{"formula": "cubic Ni₃Al", "sg": "Pm3̄m, no. 221", "case": "bound B–vacancy pair, with the vacancy on the Al site,", "xc": "RPBE on rescaled r2SCAN geometries", "remark": "not checked against measurements; run without spin, though r2SCAN would give the crystal moments", "log10 of the vacancy-to-host-atom ratio at which half of the boron is trapped at 100 °C": -6.2, "log10 of the vacancy-to-host-atom ratio at which half of the boron is trapped at 400 °C": -4.5, "log10 of the vacancy-to-host-atom ratio at which half of the boron is trapped at 800 °C": -3.8}
{"formula": "wurtzite AlN with Ga on 4.17% of the cation sites and La on 4.17% of the cation sites", "case": "stress-free, one quasi-random Al44Ga2La2N48 cell, single domain", "xc": "GGA-PBEsol", "remark": "not checked against measurements", "e33 [C/m²]": 1.57, "e31 [C/m²]": -0.61, "e15 [C/m²]": -0.45, "thin-film piezoelectric stress constant e31,f (clamped) [C/m²]": -1.12}
{"formula": "the aqueous cleavage of the Si-Si bond of SiH2(OH)-SiH2OH (a cluster model of silicon) by OH⁻", "case": "3 further explicit waters, etchant at 1 mol/L, associative path", "xc": "ωB97M-V/SMD//B3LYP-D4", "remark": "this method missed its lab check", "ΔE_elec of the reactant complex vs. separated reactants [kJ mol⁻¹]": -88.4, "electronic energy of TS1 (Si–O bond formation and H transfer) relative to the separated reactants [kJ mol⁻¹]": -42.2, "Eel(INT1, adduct) − Eel(separated reactants) [kJ mol⁻¹]": -70.9, "second-transition-state electronic energy ΔE measured from the isolated reactants (Si–Si bond scission) [kJ mol⁻¹]": -49.0, "electronic energy change from the isolated reactants to the second intermediate (bond cleaved, center bearing a new group) [kJ mol⁻¹]": -75.2, "ΔE(TS3, H transfer) relative to isolated reactants [kJ mol⁻¹]": -66.8}
{"formula": "bimolecular gas-phase abstraction step H + ZnCl₂ → ZnCl + HCl", "xc": "transition-state theory with Eckart tunneling on r2SCAN-D4//ωB97X-D3(BJ)", "log10 k at 100 °C (high-pressure limit, k in cm³ molecule⁻¹ s⁻¹)": -10.8, "log10 k at 200 °C (high-pressure limit, k in cm³ molecule⁻¹ s⁻¹)": -10.5, "log10 k at 300 °C (high-pressure limit, k in cm³ molecule⁻¹ s⁻¹)": -10.3, "log10 k at 400 °C (high-pressure limit, k in cm³ molecule⁻¹ s⁻¹)": -10.2}
{"formula": "the aqueous cleavage of the Si-Si bond of Si(SiH3)F2-SiH3 (a cluster model of silicon) by HF with H3O⁺", "case": "3 further explicit waters, etchant at 1 mol/L, its parts already together, associative path", "xc": "PBE0-D3(BJ)/SMD//B3LYP-D4", "remark": "this method missed its lab check; the change with temperature is unreliable", "base-10 logarithm of the per-bond Eyring rate in s⁻¹ at 80 °C and a pre-associated etchant concentration of 1 mol L⁻¹": -5.5}
{"formula": "monoclinic HfO2", "sg": "P21/c", "case": "interstitial F next to interstitial H, in its lowest form at each charge", "xc": "HSE", "remark": "not checked against measurements", "lowest eigenvalue of the elastic dipole tensor in charge state 0 (positive for lattice expansion) [eV]": 0.6, "intermediate eigenvalue of the elastic dipole tensor in charge state 0 (positive for lattice expansion) [eV]": 7.8, "elastic dipole tensor, max. principal value (q = 0, > 0 for expansion) [eV]": 9.1}
{"formula": "(111) face of bare copper", "case": "ordered monolayer of the phosphonic acid C4H11O3P (R-PO(OH)2 → RPO3H* + ½ H2, R = butyl)", "xc": "optB88-vdW on rev-vdW-DF2 geometries", "remark": "not checked against measurements; a small difference, which magnifies errors", "ΔE_rxn per additional molecule for a coverage change from 3.64 to 4.55 nm⁻² (exothermic if negative) [eV]": -2.2, "ΔE_rxn per additional molecule for a coverage change from 4.55 to 5.21 nm⁻² (exothermic if negative) [eV]": -1.4}
{"formula": "wurtzite AlN", "case": "nearest-neighbor Be_Al–V_Al pair, net spin 1 μB at charge +1 and 0 μB at charge 0, in a metastable form at charge 0", "xc": "r²SCAN", "remark": "the same atoms are lower as another defect; such energies were too low in their lab check", "Eem^vert (e⁻ capture, initial q = +1) [eV]": 3.21, "vertical defect-to-conduction-band transition energy, initial charge 0 [eV]": 4.36, "vertical PL energy, valence band hole captured by the defect at q = 0 [eV]": 0.54, "vertical photoionization energy for hole emission from charge state +1 [eV]": 1.69}
{"formula": "Ge(111), with one H on each top Ge atom", "case": "etch step (*Ge)3GeH + NH3(g) → (*Ge)2GeH(NH2) + *GeH (NH3 breaking the Ge-Ge back bond), 1.25 nm² cell", "xc": "HSE06-D3(BJ)//r2SCAN+rVV10", "remark": "r2SCAN+rVV10 missed its lab check on barriers", "energy barrier from the adsorbed reactants to the transition state [eV]": 2.14, "relative TS energy (separated reactants = 0) [eV]": 2.00, "reverse barrier [eV]": 0.74, "overall activation energy (maximum energy increase from any state to any subsequent state) [eV]": 2.14}
{"formula": "bare W(110)", "case": "reaction MoO2Cl2 → MoO2Cl* + Cl* at a full inhibitor layer of pyridine (bound by pyridine → C5H4N* + ½ H2; 4.7 per nm²), 1.48 nm² cell", "xc": "r2SCAN+rVV10", "remark": "not checked against measurements; other bonds change too; the inhibitors move aside, over an unknown barrier", "E(adsorbed products) − E(separated reactants) [eV]": -2.23}
{"formula": "amorphous In-Ga-Zn oxide (In:Ga:Zn = 2:2:1)", "case": "O atom (neighbours Ga at 1.88 Å (which has 5 O), In at 2.09 Å (5 O), In at 2.23 Å (6 O)), defect-free, quenched sample 1", "xc": "r²SCAN", "remark": "not checked against measurements; a learned potential made the glass", "O 1s binding energy shift in the initial-state approximation, relative to the O mean in the pristine film [eV]": -0.37}
{"formula": "Ru on W's site in amorphous W2C", "case": "mean over sites", "xc": "r²SCAN", "remark": "not checked against measurements; a learned potential made the glass; sites were chosen for an easy hop of the host's atom", "binding energy with an adjacent tungsten vacancy, positive when binding is favorable [eV]": -0.19, "Em (hop into adjacent W vacancy) [eV]": 0.62, "vacancy-mechanism activation energy referenced to W self-diffusion, ΔEm − Eb with Eb positive for attraction [eV]": -0.03}
{"formula": "a-InGaZnO₄ obtained at a quenching rate of 3 K ps⁻¹", "case": "O atom (bonded to 2 In and 2 Ga; 3.70 Å from the defect) at an O vacancy (charge 0; the missing O was bonded to 3 Ga; nearest metals Ga at 1.7 Å, Ga at 1.9 Å, Ga at 2.4 Å, Ga at 2.8 Å and Zn at 3.3 Å)", "xc": "r²SCAN", "remark": "not checked against measurements; a learned potential made the glass; with the core hole its sign may differ", "O 1s binding energy shift in the initial-state approximation, relative to the O mean in the pristine film [eV]": 0.74, "O 1s binding energy shift without final-state effects, relative to the same atom in the absence of the defect [eV]": 0.02}
{"formula": "amorphous In-Ga-Zn-O (In:Ga:Zn = 1:2:1)", "case": "O atom (neighbours Ga at 1.82 Å (which has 4 O), In at 2.06 Å (4 O), In at 2.24 Å (5 O); 3.21 Å from the defect) at an O vacancy (charge +2; the missing O was bonded to 2 Ga and 1 Zn; nearest metals Zn at 2.1 Å, Ga at 2.7 Å, Ga at 2.9 Å, Ga at 3.3 Å and Ga at 3.3 Å), 1 eV broadening, energy scale calibrated to ZnO's measured peak", "xc": "r2SCAN with half a core hole", "remark": "not checked against measurements; a learned potential made the glass; includes a lasting rearrangement of the glass", "peak absorption cross section at the oxygen K edge (1st peak out of 2) [Mb]": 0.75, "O K-edge XAS peak cross-section (peak 2 of 2) [Mb]": 1.08}
{"formula": "the gas-phase dissociative ionization e⁻ + Ru(CO)2(N2) → Ru(CO)2 + N2⁺ + 2 e⁻", "xc": "CCSD(T)//ωB97X-D3(BJ)", "remark": "not checked against measurements", "thermodynamic threshold (T = 0 K) [eV]": 16.37}
{"formula": "the reaction CH3C(CH)CH2* + O* → CH3C(CH)CH* + OH* on Mo(110)", "xc": "harmonic transition-state theory on optB88-vdW//rev-vdW-DF2", "remark": "the same calculation in rev-vdW-DF2 missed its lab check on barriers", "log10 of the forward rate coefficient in s⁻¹ per surface site at 200 °C, for unit coverages of the reactants": -0.2, "log10 of the forward rate coefficient in s⁻¹ per surface site at 300 °C, for unit coverages of the reactants": 2.1, "log10 of the forward rate coefficient in s⁻¹ per surface site at 400 °C, for unit coverages of the reactants": 3.7, "log10 of the reverse rate constant in s⁻¹ at 300 °C, per site at unit coverages": 7.5}
{"formula": "reaction W(cyclo[CCHCHCHCHCH])* → W* + cyclo[CCHCHCHCHCH]* on Si-terminated tetragonal WSi2(112)", "xc": "rev-vdW-DF2", "remark": "this method missed its lab check; only an estimate, as no saddle converged", "barrier height from the adsorbed reactant to the transition state [eV]": 1.97}
{"formula": "amorphous In-Ga oxide (In:Ga = 1:1)", "case": "In atom (neighbours O at 2.10, 2.21, 2.22 and 2.28 Å; H at 1.77 Å; nearest metal Ga at 3.29 Å; 1.77 Å from the defect) at interstitial H (charge -1; as H on metal; nearest metals In at 1.8 Å, Ga at 2.7 Å, In at 2.8 Å, Ga at 2.9 Å and Ga at 3.1 Å)", "xc": "r²SCAN", "remark": "not checked against measurements; a learned potential made the glass; usually not the lowest form at this charge; without the cell's charged background, about 0.2 eV higher per unit of positive charge; with the core hole its sign may differ", "In 1s binding energy shift in the initial-state approximation, relative to the In mean in the pristine film [eV]": -0.11, "In 1s binding energy shift without final-state effects, relative to the same atom in the absence of the defect [eV]": -0.18}
{"formula": "a-Si₃N₄", "case": "one H2 molecule, at one cell's lowest site, centred 2.39 Å from the nearest atom of the undisturbed glass, closest contact H to N 2.24 Å, at rest", "xc": "r2SCAN+rVV10", "remark": "a learned potential made the glass; for the intact gas, which may also react with the glass", "highest harmonic frequency of the guest (host atoms fixed) [1/cm]": 4360, "2nd highest harmonic frequency of the guest (host atoms fixed) [1/cm]": 730, "3rd highest harmonic vibrational wavenumber of the guest in the rigid glass [1/cm]": 610, "4th highest harmonic frequency of the guest (host atoms fixed) [1/cm]": 550, "5th highest harmonic frequency of the guest (host atoms fixed) [1/cm]": 460, "6th highest harmonic frequency of the guest (host atoms fixed) [1/cm]": 430}
{"formula": "reaction CoCp(CO)2(g) + 2 Al(CH3)2Cl(g) + 3 H2(g) → CoAl(s) + Al(CH3)Cl2(g) + CH3CHCH2(g) + C2H4(g) + 2 CO(g) + 2 CH3(g) + CH4(g)", "xc": "rev-vdW-DF2", "remark": "this method missed its lab check, putting depositions too far uphill", "E_elec(products) − E_elec(reactants) [eV]": 2.82, "reaction free energy at 200 °C with each gas at 1 bar [eV]": 1.52, "reaction free energy at 300 °C with each gas at 1 bar [eV]": 1.20, "reaction free energy at 400 °C with each gas at 1 bar [eV]": 0.91}
{"formula": "ZnO", "sg": "P63mc", "case": "I1 stacking fault on (0001), repeated every 50 Å", "xc": "HSE06 on r2SCAN geometries", "calculated band gap of the perfect crystal [eV]": 2.544}
{"formula": "amorphous Zr2Al2O7", "case": "one He atom, at one cell's bottleneck, in a ring of 1 Al, 3 Zr and 4 O atoms, centred 1.63 Å from the nearest atom of the undisturbed glass, closest contact He to O 1.90 Å, at the transition state", "xc": "r2SCAN+rVV10", "remark": "a learned potential made the glass", "atoms-in-molecules (AIM) charge on helium [e]": -0.05, "Δr_max of the host atoms [angstrom]": 0.33, "strain energy stored in the glass [eV]": 0.53}
{"formula": "Al-terminated C15 Al2Lu(100) with a flat, clean surface", "case": "primitive surface cell", "xc": "LAK + Boltzmann transport", "remark": "the same calculation in r2SCAN missed its lab check on pure metals", "surface diffuseness 1 − p (0 = fully specular)": 0.339, "direction-averaged (ρ − ρ_bulk)·d per surface of a thick film [μΩ cm nm]": 8.24, "per-surface coefficient of the 1/thickness term in thick-film resistivity along the less resistive of two perpendicular surface axes [μΩ cm nm]": 7.86, "single-surface Δρ × thickness of a thick film, current along the less conductive of two orthogonal surface axes [μΩ cm nm]": 8.60, "surface diffuseness 1 − p of the unrelaxed structure (0 = fully specular)": 0.353, "resistivity size-effect coefficient per surface, Δρ × t, thick-film limit, diffuse limit (p = 0) [μΩ cm nm]": 24.32}
{"formula": "aqueous-phase reaction in which the ClO⁻ anion oxidizes the Si-H bond of a Si(SiH₃)₃-H cluster used to model silicon", "case": "3 further explicit waters, etchant at 1 mol/L, multistep oxidation", "xc": "LC-ωPBE-D3(BJ)/SMD//B3LYP-D4", "remark": "this method missed its lab check", "activation free energy at 25 °C (largest rise from the reactants or any earlier minimum) [kJ mol⁻¹]": 124.6, "lg(k/s⁻¹) per bond from Eyring theory at 25 °C and c(etchant) = 1 mol/L": -9.0}
{"formula": "gas-phase reaction NbCl5(NHMe2) → NbCl5 + HNMe2", "xc": "CCSD(T)//PBE0-D3(BJ)", "remark": "not checked against measurements", "BDE at 298 K [kJ mol⁻¹]": 124.8}
{"formula": "monoclinic (P21/c) HfO2 with Ca on 3.12% of the cation sites and compensating vacancies on 1.56% of the O sites", "case": "clamped to the polar phase's (001) plane at +1% biaxial strain, in its own lowest orientation, one quasi-random Hf31CaO63 cell", "xc": "HSE06 on r2SCAN+rVV10 geometries", "remark": "not checked against measurements", "total energy relative to the ferroelectric orthorhombic (Pca2_1) film [meV per formula unit]": -55.6}
{"formula": "H-covered Si(110) surface, apart from the reacting sites", "case": "reaction Ge2H5* → GeH* + GeH4(g) (elimination from an adsorbed fragment; the group's GeH3 leaves with one of its own H atoms) at two bonded surface atoms (Ge-Ge2H5 and Ge-H), 1.25 nm² cell", "xc": "rev-vdW-DF2//r2SCAN+rVV10", "remark": "not checked against measurements; the products lie above the transition state; the saddle covers only part of the step", "activation energy barrier (Ea) [eV]": 1.26, "maximum uphill energy along the full pathway through desorption, from any state to any later one [eV]": 1.32}
{"formula": "cubic Ni₃Si", "sg": "Pm3̄m, no. 221", "case": "nickel–silicon divacancy", "xc": "r²SCAN", "remark": "not checked against measurements; uses lower magnetic states in which it wasn't relaxed", "migration volume [Å3]": 2.3, "Vineyard prefactor [THz]": 1.2, "magnitude of the unstable-mode frequency at the saddle point [THz]": 4.3}
{"formula": "AlAs", "sg": "F-43m", "case": "intrinsic stacking fault on (111), under 2% compressive biaxial strain in the plane", "xc": "r²SCAN", "expansion normal to the fault plane [angstrom]": 0.016, "fault-induced potential step ΔV (electron potential energy), crossing towards the cation face [eV]": 0.034}
{"formula": "clean m-ZrO₂(1̄11)", "case": "B atom (in B2H6; bonded to 4 H, and to Zr of the surface) of reacted B2H6 (rearranged), coverage 0.75 per nm²", "xc": "r2SCAN+rVV10", "remark": "other products may be lower", "smallest bond length d(B–H) [angstrom]": 1.19, "max. B-H bond distance [angstrom]": 1.28, "boron–zirconium bond distance to the surface [angstrom]": 2.71, "vertical position with respect to the top non-H surface atom prior to adsorption [angstrom]": 1.3}
{"formula": "Si–N bond-breaking reaction between H₂F₃⁻ and a cluster mimicking silicon nitride (Si(NHSiH₃)₂(OH)-NHSiH₃) under aqueous conditions", "case": "3 further explicit waters, etchant at 1 mol/L, associative path", "xc": "PBE0-D3(BJ)/SMD//B3LYP-D4", "remark": "this method missed its lab check; the change with temperature is unreliable; ωB97M-V's Si-N barriers are far below those from measured etch rates", "lg(k/s⁻¹) per bond from Eyring theory at 80 °C and c(etchant) = 1 mol/L": 3.8}
{"formula": "amorphous Ga₂O₃", "case": "O atom (bonded to 3 Ga; 2.55 Å from the defect) at an O vacancy holding one H (charge -1; as H on metal; the missing O was bonded to 3 Ga; nearest metals Ga at 1.8 Å, Ga at 1.9 Å, Ga at 2.4 Å, Ga at 3.3 Å and Ga at 3.6 Å)", "xc": "r²SCAN", "remark": "not checked against measurements; a learned potential made the glass; metals trap two of the electrons, and in HSE06 such forms are almost never as stable as charge +1; without the cell's charged background, about 0.2 eV higher per unit of positive charge; with the core hole its sign may differ", "O 1s binding energy shift in the initial-state approximation, relative to the O mean in the pristine film [eV]": 0.42, "O 1s binding energy shift without final-state effects, relative to the same atom in the absence of the defect [eV]": 0.16}